DFT results

Q: What does LC-ωPBE-D3(BJ)/SMD//B3LYP-D4 give for the aqueous cleavage of the Si-N bond of Si(NHSiH3)2F-NHSiH3 (a cluster model of silicon nitride) by H2O2 (keeping its O-O bond) (3 further explicit waters, etchant at 1 mol/L, associative path) (remark: this method missed its lab check; in ωB97M-V/SMD it lies below a neighboring minimum, so is no barrier from that side)?
A: The Gibbs energy of the first transition state relative to the separated reactants (Si-O forms and H transfer, 25 °C) is 60.6 kJ/mol and the Gibbs energy of the second transition state relative to the separated reactants (H transfer, 25 °C) is 61.6 kJ/mol.

Task: estimate the r²SCAN result for W diffusing by the vacancy mechanism in NiAl in Pm-3m (replacing aluminum, with an aluminum-site vacancy as its partner) (remark: this method missed its lab check).
Answer: activation energy of diffusion at a fixed vacancy concentration 2.32 eV

Q: What does r2SCAN+rVV10 on r2SCAN geometries give for cleavage on the (211) plane of ZrC in Fm-3m (a cut that shares one atomic plane's atoms between the two sides, with C outermost on one side and Zr on the other) (remark: not checked against measurements; may depend on the slab's thickness; a molecule has left the face, so the crystal has begun to decompose; r2SCAN probably overstates the clean faces' magnetism)?
A: The relaxed work of separation (both faces together, in the 1×1 cell) is 6.15 J/m².

Task: estimate the DD-r2SCAN result for O-site S (S$_{\mathrm{O}}$) in monoclinic ZrO$_2$ in P2$_1$/c (O site type: 3 × Zr at mean 2.09 Å, spin polarization 1 μB at q = +5 and 0 μB at q = +4, metastable minimum used for q = +4) (remark: it has rearranged away from the named sites; one charge is never the lowest (negative U); an unsure charge correction; such values missed their lab check).
Answer: relaxation energy (charge +5, from the geometry of charge +4) 1.13 eV, Huang Rhys factor (charge +5, from the geometry of charge +4) 27, effective phonon energy (charge +5, along the +5/+4 configuration coordinate) 36 meV, relaxation energy (charge +4, from the geometry of charge +5) 1.25 eV, Huang Rhys factor (charge +4, from the geometry of charge +5) 28 and effective phonon energy (charge +4, along the +5/+4 configuration coordinate) 40 meV

Task: estimate the ωB97M-V//ωB97X-D3(BJ) result for gaseous RhS (name: rhodium monosulfide).
Answer: change in the cation's energy on relaxing from the neutral's geometry -0.05 eV and change in the anion's energy on relaxing from the neutral's geometry -0.02 eV

Task: estimate the HISS result for Sb on Ge's site next to a vacancy of Ge in diamond-cubic Ge in Fd-3m (net spin 2 μB at charge -1 and 1 μB at charge -2) (remark: the spin is unsure; such values missed their lab check).
Answer: relaxation energy (charge -1, from the geometry of charge -2) 0.13 eV, Huang Rhys factor (charge -1, from the geometry of charge -2) 11, effective phonon energy (charge -1, along the -1/-2 configuration coordinate) 13 meV, relaxation energy (charge -2, from the geometry of charge -1) 0.13 eV, Huang Rhys factor (charge -2, from the geometry of charge -1) 10 and effective phonon energy (charge -2, along the -1/-2 configuration coordinate) 13 meV

Q: What does PBEsol give for La-doped layered hexagonal AlN (8.33% of cation sites, layers held flat) (no applied stress, one SQS realization with cell contents Al$_{44}$La$_4$N$_{48}$) (remark: not checked against measurements)?
A: The lattice constant a is 3.380 Å and the lattice constant c is 4.313 Å.

Task: estimate the rev-vdW-DF2 result for dissociation of adsorbed CH$_3$C(O)CC(CH$_3$)O into CH$_3$CCC(CH$_3$)O* and O* on Al-terminated RuAl(100) (remark: this method missed its lab check).
Answer: activation barrier from the adsorbed reactant 1.08 eV

Q: What does ωB97M-V//ωB97X-D3(BJ) give for the gas-phase abstraction pathway from ScCl$_3$ + SiH$_3$ to ScCl$_2$ + SiH$_3$Cl (remark: this method missed its lab check on transition metals' reaction enthalpies)?
A: The reaction enthalpy at 298 K is 24.8 kJ/mol, the Gibbs energy of reaction at 100 °C and 1 bar is 28.0 kJ/mol, the Gibbs energy of reaction at 200 °C and 1 bar is 29.0 kJ/mol, the Gibbs energy of reaction at 300 °C and 1 bar is 30.1 kJ/mol and the Gibbs energy of reaction at 400 °C and 1 bar is 31.2 kJ/mol.

Q: What does ωB97M-V/C-PCM//B3LYP-D4 with no outer waters give for the aqueous equilibrium [In(H2O)6]³⁺ + C4H5NO4²⁻ ⇌ [In(C4H5NO4)(H2O)3]⁺ + 3 H2O (ligand, in any protonation state: L-aspartate) (remark: the same calculation in ωB97M-V/SMD missed its lab check)?
A: The log10 of the binding constant at 25 °C is 42.8.

Task: estimate the LC-ωPBE-D3(BJ)/SMD//B3LYP-D4 with no outer waters result for the aqueous conversion of [TiF(OH)(H2O)4]²⁺ (octahedral, singlet) to [TiF(OH)(H2O)5]²⁺ (pentagonal bipyramidal, singlet) (liquid water as the balancing species) (remark: not checked against measurements).
Answer: standard Gibbs energy change at 25 °C 39.7 kJ/mol

Q: What does r2SCAN on r2SCAN+rVV10 geometries give for a C atom (in C4H13N2Sn; bonded to 3 H and N; one of 4 alike) of the adsorbed product of the step O-Sn(NMe2)3* → O-SnH(NMe2)2* + MeN=CH2 (earlier: Sn(NMe2)4 binds at O-H and loses NMe2 as HNMe2) on α-cristobalite SiO2(101) with 4.9 single silanols per nm² (coverage 0.61 per nm²) (remark: the product may have lower forms)?
A: The Bader charge of C (ground state) is 0.33 e, the Bader charge of C (with the core hole, counting its charge) is -0.78 e, the adsorbate's gain of Bader electrons with the core hole (which overstates the charge transfer) is 0.09 and the range of the initial-state C 1s shifts over the like atoms (highest less lowest) is 0.46 eV.

Task: estimate the HSE06 on r2SCAN geometries result for an O atom (bonded to 4 In at 2.17 to 2.38 Å) in amorphous In2O3 (defect-free, quenched sample 3) (remark: such values missed their lab check; a learned potential made the glass).
Answer: quadrupole coupling C_Q of ¹⁷O 2.39 MHz

Q: What does scalar-relativistic LDA give for an isolated system of one neutral tin atom and one neutral platinum atom (lowest electronic state found, relative to the separated-atom limit) (remark: not checked against measurements; lacks spin-orbit coupling, which matters here)?
A: The interaction energy (1.1 Å apart) is 196.1 eV, the interaction energy (1.2 Å apart) is 125.6 eV, the interaction energy (1.3 Å apart) is 80.24 eV, the interaction energy (1.4 Å apart) is 49.85 eV, the interaction energy (1.5 Å apart) is 29.41 eV and the interaction energy (1.6 Å apart) is 16.10 eV.

Q: What does HSE06-D3(BJ)//r2SCAN+rVV10 give for the reaction Ga(acac)2* + F* + Sn(acac)2(g) → Ga(acac)3* + SnF(acac)(g) at a top Ga atom (originally bonded to 5 F) on 5-fold site on the GaF$_3$(01-12) surface (2.01 nm^2 surface supercell) (remark: not checked against measurements; a state may be metastable)?
A: The reaction energy of the ligand's uptake is 0.84 eV.

Task: estimate the harmonic transition-state theory on rev-vdW-DF2 result for the H-transfer step from adsorbed CH$_3$CHCH$_2$ to the Ni(111) surface, CH$_3$CHCH$_2$* → CH$_2$CHCH$_2$* + H* (remark: this method missed its lab check on barriers).
Answer: log10 of the forward rate constant in s⁻¹ (200 °C) 9.1, log10 of the forward rate constant in s⁻¹ (300 °C) 9.8, log10 of the forward rate constant in s⁻¹ (400 °C) 10.3, log10 of the backward rate constant in s⁻¹ (300 °C, per site at unit coverages) 6.8 and log10 of the reaction probability per collision from the gas (300 °C) 0.0

Task: estimate the DD-PBE0 on HSE06 geometries result for the Zn–Zn complex (Zn$_{\mathrm{Ga}}$–Zn$_{\mathrm{Ga}}$) in InGaZnO$_4$ in P2/m (Ga and Zn ordered in rows, charge +1, spin 3/2, about Cs symmetry, nucleus: Ga with 5 O at 1.84 to 2.15 Å, 3.97 Å from the atom with the most spin, mean of 2 alike).
Answer: net spin on the atom (in its Voronoi cell) -0.010 electrons

Q: What does r²SCAN give for Cl substituting for Si at the coincidence interface of Si-terminated NiSi2(111) with Ti-terminated TiN(111) (Si replaced by a solute atom 0.5 Å from the interface, coverage one solute per 0.88 nm², 7 and 12 surface cells matched, relative rotation 10.9°, TiN strained -2.8% and -2.8%) (remark: not checked against measurements; an idealized interface, with no sites tried inside the TiN)?
A: The segregation energy from a substitutional site in bulk NiSi2 (negative if bound) is -1.53 eV.

Task: estimate the ωB97X-D3(BJ) result for the gas-phase abstraction InCl3 + SiCl3 → InCl2 + SiCl4.
Answer: Hirshfeld charge on the In in the first product 0.52 e, Si-Cl distance (new bond in the second product) 2.02 Å, Si-Cl Mayer bond order (new bond in the second product) 1.25 and Hirshfeld charge on the Si in the second product 0.34 e

Q: What does harmonic transition-state theory on RPBE//rev-vdW-DF2 give for the reaction Ir(cyclo[CCHCHCHCH])(C2H4)2* → Ir(C2H4)2* + cyclo[CCHCHCHCH]* on Ir(111) (remark: the saddle has no imaginary mode on a rigid slab; the saddle is mainly another motion than the bond's breaking)?
A: The log10 of the forward rate constant in s⁻¹ (200 °C) is 6.7, the log10 of the forward rate constant in s⁻¹ (300 °C) is 8.0, the log10 of the forward rate constant in s⁻¹ (400 °C) is 8.9 and the log10 of the backward rate constant in s⁻¹ (300 °C, per site at unit coverages) is 10.9.

Task: estimate the r²SCAN result for Si at the Σ13 (510)[001] symmetric tilt grain boundary in bcc Mo (substituting on the most compressed Mo site, one solute atom per 0.76 nm²) (remark: this method missed its lab check).
Answer: segregation energy from a substitutional site in bulk Mo (negative if bound) -0.67 eV

Q: What does r²SCAN give for Si on Ga's site in CuAu-ordered GaAlAs2 in P-4m2 (an ordered alloy)?
A: The Bader charge of the Si atom (defect charge +1) is 1.22 e.

Q: What does r²SCAN give for D022 TaNi$_3$ in I4/mmm (remark: not checked against measurements)?
A: The ballistic conductance per area (across the (001) plane) is 0.521 ×10¹⁵ S/m², the ballistic conductance per area (across the (100) plane) is 0.551 ×10¹⁵ S/m², the ballistic conductance per area (across the (110) plane) is 0.599 ×10¹⁵ S/m², the ballistic conductance per area (across the (101) plane) is 0.545 ×10¹⁵ S/m², the ballistic conductance per area (across the (111) plane) is 0.590 ×10¹⁵ S/m² and the ballistic conductance per area (mean over all planes) is 0.561 ×10¹⁵ S/m².

Q: What does r2SCAN+rVV10 give for HBr-adsorbed rutile TiO$_2$(110) (surface density 0.9 HBr nm⁻², no preadsorbed species) (1.15 nm^2 surface supercell) (remark: sensitive to the slab's thickness)?
A: The shift of the vacuum level from the unmodified surface (against the potential deep in the slab) is 0.14 eV.

Q: What does scalar-relativistic r2SCAN give for an isolated system of one neutral antimony atom and one neutral lutetium atom (lowest state found, V(r)/(Z_1Z_2e²/4πε_0r)) (remark: not checked against measurements)?
A: The screening function (1.5 Å apart) is 0.00100, the screening function (1.6 Å apart) is 0.000706, the screening function (1.8 Å apart) is 0.000321, the screening function (2 Å apart) is 9.76e-05, the screening function (2.2 Å apart) is -2.89e-05 and the screening function (2.4 Å apart) is -9.16e-05.

Task: estimate the r²SCAN result for an In atom (bonded to 5 O; 2.89 Å from the defect) at interstitial H (charge -1; as H on metal; nearest metals In at 1.8 Å, In at 2.0 Å, In at 2.9 Å, Zn at 3.0 Å and Zn at 3.0 Å) in amorphous InGaZnO_x (In/Ga/Zn molar ratio 1/1/2) (remark: such values missed their lab check, which had only other elements; a learned potential made the glass; usually not the lowest form at this charge; includes a lasting rearrangement of the glass).
Answer: quadrupole coupling C_Q of ¹¹⁵In -138 MHz and field-gradient asymmetry η 0.74

Q: What does LAK give for bcc Tl (r²SCAN geometry) (remark: the lattice has imaginary phonons at 295 K in one or more functionals)?
A: The product ρλ of resistivity and mean free path (constant mean free path) is 9.74 ×10⁻¹⁶ Ω m².

Task: estimate the scalar-relativistic MP2 result for an isolated system of one neutral copper atom and one neutral iodine atom (lowest electronic state found, relative to the separated-atom limit) (remark: not checked against measurements).
Answer: interaction energy (0.3 Å apart) 9366.9 eV, interaction energy (0.5 Å apart) 2240.6 eV, interaction energy (0.6 Å apart) 1221.4 eV, interaction energy (0.8 Å apart) 437.9 eV, interaction energy (0.9 Å apart) 263.7 eV and interaction energy (1 Å apart) 159.2 eV

Q: What does r²SCAN give for an O atom (bonded to 3 In and 1 Ga at 1.97 to 2.37 Å) in amorphous InGaZnO_x (In/Ga/Zn molar ratio 2/2/1) (pristine, quenched model 8) (remark: such values missed their lab check; a learned potential made the glass)?
A: The quadrupole coupling C_Q of ¹⁷O is -1.19 MHz and the field-gradient asymmetry η is 0.75.

Task: estimate the HSE06 result for wurtzite-type GaN with indium substituted on 41.7% of the cation sites (no applied stress, one SQS realization with cell contents Ga$_{28}$In$_{20}$N$_{48}$) (remark: not checked against measurements).
Answer: lattice constant a 3.330 Å and lattice constant c 5.395 Å

Q: What does scalar-relativistic PBE0 give for an isolated system of one neutral potassium atom and one neutral vanadium atom (CM-frame energies, classical scattering off the repulsive wall of the lowest electronic state found) (remark: not checked against measurements)?
A: The momentum-transfer cross section (at 100 eV) is 3.34 Å², the momentum-transfer cross section (at 300 eV) is 1.91 Å², the momentum-transfer cross section (at 1000 eV) is 0.955 Å² and the momentum-transfer cross section (at 3000 eV) is 0.440 Å².

Task: estimate the r2SCAN ΔSCF on r2SCAN+rVV10 geometries result for a C atom (in C6H19AlN3; bonded to 3 H and N; C-N 1.48 Å; one of 2 alike) of reacted Al(NMe2)3 (turned into C6H19AlN3 (with H from the slab, on Al and O)) on amorphous Al$_2$O$_3$ with 7.2 OH groups/nm² (surface concentration Γ = 0.90 nm⁻²) (remark: not checked against measurements; one small patch, and a learned potential made the glass; the surface is metastable, as it has a lower form; other products may be lower).
Answer: core-level C 1s binding-energy shift (relative to C bonded to 3 H and N in gaseous Al(NMe2)3) 0.82 eV, initial-state part of the C 1s shift (relative to C bonded to 3 H and N in gaseous Al(NMe2)3) 1.54 eV and final-state (screening) part of the C 1s shift (relative to C bonded to 3 H and N in gaseous Al(NMe2)3) -0.72 eV